Relaxed structures from a DFT study of Si on Hf's site next to Si on Hf's site in HfZrO4 (Pc)

They can include metastable forms and reference structures, such as a clean host or a free molecule. Learned potentials proposed many of the starting structures, and made any amorphous part.

A periodic cell (Hf22O96Si2Zr24), relaxed in HSE06:
144
Lattice="-5.2703 -10.0914 5.0721 -5.2277 5.0457 -10.1443 5.2845 -5.0457 -10.1443" pbc="T T T"
Zr -0.1 -1.2 -17.73
O -1.959 -5.385 -16.488
O -1.359 0.091 -16.444
O -0.636 -2.421 -15.866
Si -2.338 -6.445 -15.2
Hf -2.39 -1.231 -15.182
Si 0.333 -3.612 -15.111
O -3.498 -5.321 -14.321
O -0.852 -4.628 -14.189
O -3.766 -0.214 -13.939
O -1.132 0.17 -13.924
O -1.888 -7.083 -13.621
O 0.758 -2.846 -13.585
O -4.497 -7.906 -13.379
O -4.473 -2.942 -13.423
O -1.886 -2.156 -13.376
Zr -0.049 -6.11 -12.859
Zr -2.665 -3.943 -12.901
Zr -2.708 -8.836 -12.677
Zr -5.402 -6.271 -12.652
Zr 2.559 -3.887 -12.683
Zr -0.109 -1.2 -12.656
Zr -2.744 1.172 -12.662
O -3.974 -5.225 -11.551
O -1.354 -4.852 -11.56
O -4.009 -10.268 -11.388
O -1.403 -9.919 -11.411
O 1.236 -5.219 -11.439
O 3.864 -4.887 -11.367
O -4.024 -0.187 -11.359
O -1.419 0.184 -11.374
O -0.737 -7.265 -11.062
O 1.888 -2.809 -10.981
O -3.335 -7.878 -10.903
O -5.973 -7.269 -10.893
O -3.311 -2.865 -10.879
O -5.969 -2.228 -10.933
O -0.699 -2.183 -10.871
O -3.36 2.241 -10.913
Hf 0.187 -8.877 -10.178
Hf -2.391 -6.197 -10.239
Hf -5.016 -3.854 -10.174
Hf 0.213 -3.854 -10.179
Hf -2.445 -11.235 -10.125
Hf -5.052 -8.925 -10.128
Hf 2.835 -6.258 -10.097
Hf -2.45 -1.196 -10.117
Hf -5.057 1.152 -10.09
O -3.794 -5.219 -8.951
O -1.169 -4.867 -8.964
O -3.794 -10.243 -8.855
O -1.187 -9.888 -8.891
O 1.472 -5.177 -8.899
O -6.412 -4.878 -8.871
O 4.119 -4.868 -8.849
O -3.802 -0.181 -8.761
O -6.435 0.201 -8.781
O -1.165 0.176 -8.837
O 0.749 -7.823 -8.462
O -1.903 -12.293 -8.382
O -4.541 -7.884 -8.364
O -1.894 -7.219 -8.435
O -4.564 -2.84 -8.35
O 0.749 -2.833 -8.38
O -7.131 -2.224 -8.406
O -1.882 -2.201 -8.353
O -4.5 2.248 -8.395
O -7.147 -7.243 -8.343
O 3.358 -7.217 -8.286
Zr -0.143 -6.212 -7.655
Zr -2.812 -3.841 -7.658
Zr -0.185 -11.267 -7.627
Zr -2.778 -8.861 -7.598
Zr -5.4 -6.225 -7.602
Zr 2.496 -3.88 -7.581
Zr -7.987 -3.828 -7.587
Zr -0.157 -1.19 -7.592
Zr 2.424 -8.965 -7.537
Zr -2.863 1.213 -7.497
Zr -5.503 -1.162 -7.437
O 0.844 -9.942 -6.591
O -4.029 -5.18 -6.36
O -1.425 -4.836 -6.362
O -4.105 -10.243 -6.308
O -1.577 -9.932 -6.307
O 1.214 -5.232 -6.344
O -9.276 -5.118 -6.281
O -6.668 -4.853 -6.309
O -1.55 0.111 -6.281
O -4.561 0.251 -6.222
O -0.748 -7.248 -5.893
O -3.432 -2.704 -5.906
O -0.741 -12.29 -5.822
O 1.905 -7.87 -5.783
O -3.386 -7.844 -5.83
O -5.988 -7.222 -5.783
O 1.929 -2.863 -5.803
O -0.689 -2.232 -5.795
O -8.573 -2.639 -5.721
O -6.068 -2.214 -5.681
O -3.423 2.204 -5.681
Hf -2.49 -11.276 -5.061
Hf 0.123 -8.895 -5.092
Hf -2.439 -6.21 -5.099
Hf -5.062 -3.874 -5.058
Hf 0.202 -3.901 -5.065
Hf 0.184 -13.898 -5.023
Hf -5.106 -8.909 -5.045
Hf -7.715 -6.22 -5.036
Hf -2.368 -1.269 -4.954
O -3.795 -10.244 -3.775
O -1.128 -9.972 -3.795
O -9.032 -5.173 -3.766
O -3.8 -5.215 -3.83
O -1.161 -4.912 -3.799
O -6.426 -4.844 -3.784
O -3.679 -0.176 -3.809
O -1.094 0.133 -3.749
O -1.912 -12.322 -3.296
O -4.533 -7.892 -3.266
O -1.872 -7.28 -3.338
O 0.741 -2.87 -3.286
O -4.476 -2.821 -3.33
O -7.202 -7.24 -3.242
O -1.827 -2.244 -3.239
Zr -2.777 -8.895 -2.508
Zr -0.12 -6.283 -2.523
Zr -5.427 -6.245 -2.52
Zr -2.773 -3.898 -2.511
Zr -0.081 -1.206 -2.452
O -4.062 -5.214 -1.296
O -4.093 -10.258 -1.222
O -1.43 -9.936 -1.249
O -1.404 -4.88 -1.228
O -3.339 -2.852 -0.761
O -3.371 -7.875 -0.738
O -6.026 -7.278 -0.746
O -0.711 -2.208 -0.687
Hf -2.467 -11.268 0.032
Hf -2.456 -6.221 0.026
Hf -5.085 -8.899 0.05
O -3.837 -5.225 1.203
O -3.781 -10.259 1.316
O -4.531 -7.9 1.809

A periodic cell (Hf22O96Si2Zr24), relaxed in HSE06:
144
Lattice="-5.2703 -10.0914 5.0721 -5.2277 5.0457 -10.1443 5.2845 -5.0457 -10.1443" pbc="T T T"
Zr -0.109 -1.216 -17.701
O -1.935 -5.48 -16.374
O -1.368 0.089 -16.424
O -0.646 -2.428 -15.857
O -3.378 -7.631 -15.844
Hf -2.401 -1.228 -15.173
Si -2.616 -6.338 -15.123
Si 0.327 -3.62 -15.089
O -3.614 -5.301 -14.231
O -0.862 -4.565 -14.131
O -3.771 -0.2 -13.931
O -1.131 0.173 -13.911
O -1.82 -7.078 -13.828
O 0.77 -2.812 -13.576
O -4.47 -7.88 -13.369
O -4.49 -2.913 -13.436
O -1.895 -2.123 -13.362
Zr -0.069 -6.074 -12.867
Zr -2.685 -3.865 -12.819
Zr -2.711 -8.86 -12.661
Zr 2.554 -3.878 -12.66
Zr -2.748 1.162 -12.65
Zr -5.424 -6.27 -12.621
Zr -0.108 -1.191 -12.644
O -4.002 -5.22 -11.521
O -1.384 -4.876 -11.545
O -4.014 -10.266 -11.373
O -1.427 -9.942 -11.386
O 1.213 -5.207 -11.433
O -1.438 0.158 -11.357
O 3.84 -4.883 -11.338
O -4.045 -0.189 -11.349
O -0.777 -7.302 -11.142
O -3.303 -2.863 -10.958
O 1.882 -2.804 -10.961
O -5.985 -2.232 -10.971
O -3.347 -7.872 -10.913
O -5.987 -7.274 -10.883
O -0.711 -2.202 -10.877
O -3.394 2.232 -10.922
Hf 0.162 -8.863 -10.161
Hf -2.409 -6.2 -10.225
Hf -5.032 -3.854 -10.167
Hf 0.213 -3.845 -10.155
Hf -2.452 -11.256 -10.102
Hf -5.059 -8.921 -10.116
Hf 2.826 -6.267 -10.078
Hf -2.466 -1.21 -10.102
Hf -5.076 1.152 -10.078
O -1.162 -4.88 -8.959
O -1.186 -9.897 -8.872
O -3.774 -5.213 -8.936
O 1.472 -5.179 -8.882
O -3.789 -10.239 -8.84
O -6.361 -4.871 -8.821
O 4.11 -4.883 -8.815
O -3.803 -0.166 -8.763
O -1.17 0.163 -8.82
O -6.451 0.215 -8.749
O -1.868 -7.244 -8.463
O -4.467 -2.771 -8.49
O -7.118 -2.214 -8.517
O -1.889 -12.299 -8.363
O -4.528 -7.887 -8.365
O 0.759 -7.829 -8.439
O 0.752 -2.833 -8.36
O -1.852 -2.221 -8.365
O -4.494 2.26 -8.398
O -7.137 -7.271 -8.342
O 3.347 -7.236 -8.262
Zr -2.814 -3.833 -7.652
Zr -0.18 -11.268 -7.609
Zr -2.777 -8.859 -7.591
Zr -5.419 -6.259 -7.56
Zr -0.142 -6.205 -7.647
Zr 2.488 -3.873 -7.558
Zr -0.162 -1.184 -7.558
Zr 2.43 -8.983 -7.502
Zr -5.491 -1.211 -7.476
Zr -2.874 1.19 -7.472
Zr -7.866 -3.725 -7.438
O 0.866 -9.973 -6.528
O -1.436 -4.838 -6.361
O -4.098 -10.25 -6.288
O -1.572 -9.914 -6.283
O -4.054 -5.171 -6.344
O 1.21 -5.231 -6.327
O -6.746 -5.054 -6.282
O -1.588 0.08 -6.274
O -9.311 -5.082 -6.232
O -6.102 -2.687 -6.247
O -4.6 0.222 -6.207
O -0.762 -7.237 -5.9
O -3.447 -2.681 -5.93
O -0.766 -12.29 -5.814
O 1.9 -7.884 -5.763
O -3.397 -7.832 -5.839
O -6.012 -7.298 -5.754
O 1.918 -2.842 -5.796
O -0.708 -2.238 -5.779
O -3.441 2.19 -5.674
Hf 0.08 -8.871 -5.077
Hf -2.456 -6.202 -5.09
Hf -5.095 -3.893 -5.059
Hf 0.135 -13.907 -4.993
Hf -2.493 -11.271 -5.045
Hf -5.109 -8.933 -5.02
Hf -7.759 -6.279 -4.986
Hf 0.199 -3.889 -5.05
Hf -2.388 -1.278 -4.933
O -1.15 -9.963 -3.766
O -3.801 -5.224 -3.801
O -1.174 -4.897 -3.795
O -6.435 -4.849 -3.753
O -3.693 -0.133 -3.813
O -3.797 -10.26 -3.738
O -9.045 -5.172 -3.73
O -1.085 0.138 -3.726
O -1.878 -7.285 -3.358
O -4.472 -2.765 -3.409
O -1.897 -12.341 -3.303
O -4.536 -7.897 -3.263
O 0.745 -2.846 -3.285
O -7.201 -7.258 -3.193
O -1.83 -2.229 -3.212
Zr -2.783 -8.887 -2.49
Zr -5.43 -6.264 -2.489
Zr -0.136 -6.269 -2.522
Zr -2.793 -3.875 -2.512
Zr -0.057 -1.178 -2.427
O -4.093 -5.18 -1.278
O -4.108 -10.244 -1.174
O -1.456 -9.937 -1.214
O -1.422 -4.856 -1.226
O -3.394 -7.834 -0.768
O -3.373 -2.831 -0.767
O -6.026 -7.291 -0.706
O -0.721 -2.199 -0.664
Hf -2.478 -6.197 0.004
Hf -2.483 -11.25 0.086
Hf -5.041 -8.88 0.128
O -3.839 -5.21 1.228
O -3.733 -10.217 1.381
O -4.482 -7.869 1.852

A periodic cell (Hf22O96Si2Zr24), relaxed in DD-r2SCAN (20.5% exact exchange):
144
Lattice="-5.2573 -10.0683 5.0593 -5.2122 5.0342 -10.1186 5.2723 -5.0342 -10.1186" pbc="T T T"
Zr -0.095 -1.194 -17.678
O -1.954 -5.374 -16.424
O -1.345 0.097 -16.392
O -0.633 -2.415 -15.813
Si -2.338 -6.433 -15.147
Si 0.328 -3.602 -15.061
Hf -2.383 -1.222 -15.136
O -3.507 -5.32 -14.269
O -0.854 -4.609 -14.143
O -3.761 -0.221 -13.895
O -1.133 0.176 -13.882
O -1.889 -7.057 -13.57
O 0.755 -2.847 -13.537
O -4.468 -2.946 -13.367
O -4.489 -7.898 -13.33
O -1.884 -2.142 -13.326
Zr -2.654 -3.932 -12.859
Zr -0.047 -6.098 -12.815
Zr -2.698 -8.818 -12.633
Zr -5.376 -6.249 -12.622
Zr 2.555 -3.877 -12.643
Zr -0.105 -1.195 -12.614
Zr -2.733 1.169 -12.621
O -3.952 -5.216 -11.509
O -1.34 -4.835 -11.517
O -3.99 -10.244 -11.35
O -1.39 -9.895 -11.37
O 1.242 -5.212 -11.397
O 3.862 -4.871 -11.328
O -4.005 -0.189 -11.318
O -1.407 0.188 -11.334
O -0.733 -7.247 -11.016
O -3.322 -7.861 -10.855
O -5.95 -7.247 -10.852
O 1.883 -2.803 -10.937
O -5.95 -2.219 -10.885
O -3.349 2.235 -10.868
O -3.297 -2.862 -10.834
O -0.694 -2.174 -10.823
Hf -2.385 -6.179 -10.203
Hf -2.437 -11.208 -10.09
Hf -5.039 -8.903 -10.095
Hf 0.189 -8.859 -10.14
Hf 2.825 -6.24 -10.064
Hf -5.004 -3.848 -10.14
Hf 0.212 -3.848 -10.144
Hf -2.444 -1.19 -10.081
Hf -5.044 1.147 -10.053
O -1.186 -9.857 -8.858
O -3.792 -5.215 -8.92
O 1.462 -5.169 -8.868
O -1.174 -4.847 -8.932
O -3.788 -10.226 -8.825
O -6.401 -4.86 -8.843
O 4.102 -4.848 -8.82
O -1.172 0.187 -8.804
O -3.797 -0.188 -8.726
O -6.42 0.206 -8.745
O 0.745 -7.811 -8.423
O -1.893 -7.191 -8.396
O -7.115 -2.212 -8.367
O -4.491 2.236 -8.359
O -1.903 -12.254 -8.343
O -4.534 -7.875 -8.326
O -7.132 -7.217 -8.307
O -4.557 -2.842 -8.315
O 0.742 -2.835 -8.342
O -1.881 -2.187 -8.316
O 3.344 -7.19 -8.247
Zr -0.181 -11.24 -7.596
Zr -2.769 -8.842 -7.57
Zr -5.382 -6.208 -7.574
Zr -0.14 -6.195 -7.625
Zr 2.493 -3.869 -7.553
Zr -7.965 -3.822 -7.561
Zr -2.801 -3.834 -7.631
Zr -0.155 -1.185 -7.564
Zr 2.422 -8.942 -7.501
Zr -2.852 1.211 -7.468
Zr -5.485 -1.162 -7.402
O 0.844 -9.918 -6.559
O -4.087 -10.22 -6.282
O -1.569 -9.907 -6.278
O -4.009 -5.169 -6.333
O 1.221 -5.224 -6.315
O -9.244 -5.11 -6.255
O -6.643 -4.839 -6.284
O -1.413 -4.819 -6.334
O -1.535 0.116 -6.251
O -4.547 0.251 -6.187
O -0.744 -7.227 -5.86
O -3.427 -2.692 -5.878
O -0.739 -12.259 -5.787
O -3.376 -7.827 -5.795
O 1.928 -2.859 -5.767
O -0.685 -2.224 -5.761
O 1.902 -7.855 -5.74
O -5.97 -7.202 -5.749
O -8.553 -2.634 -5.691
O -6.055 -2.211 -5.643
O -3.414 2.201 -5.648
Hf 0.119 -8.875 -5.067
Hf -2.433 -6.193 -5.076
Hf 0.182 -13.87 -5.004
Hf -2.487 -11.248 -5.04
Hf -5.094 -8.889 -5.023
Hf -7.695 -6.203 -5.015
Hf -5.05 -3.867 -5.037
Hf 0.201 -3.894 -5.042
Hf -2.363 -1.261 -4.933
O -3.795 -10.228 -3.759
O -1.138 -9.939 -3.778
O -9.016 -5.168 -3.75
O -3.798 -5.211 -3.811
O -1.166 -4.892 -3.781
O -6.417 -4.825 -3.767
O -3.673 -0.183 -3.788
O -1.097 0.139 -3.731
O -1.912 -12.281 -3.271
O -1.873 -7.252 -3.313
O 0.732 -2.874 -3.26
O -4.471 -2.825 -3.304
O -4.527 -7.883 -3.239
O -7.188 -7.213 -3.218
O -1.829 -2.23 -3.215
Zr -2.767 -8.876 -2.493
Zr -0.119 -6.267 -2.506
Zr -5.41 -6.229 -2.504
Zr -2.763 -3.89 -2.494
Zr -0.08 -1.203 -2.436
O -4.043 -5.207 -1.278
O -4.072 -10.239 -1.21
O -1.415 -9.908 -1.237
O -1.394 -4.866 -1.211
O -3.359 -7.861 -0.716
O -6.009 -7.261 -0.725
O -3.329 -2.848 -0.74
O -0.71 -2.2 -0.665
Hf -2.458 -11.24 0.037
Hf -2.45 -6.205 0.038
Hf -5.073 -8.883 0.057
O -3.832 -5.219 1.213
O -3.778 -10.244 1.318
O -4.526 -7.891 1.82
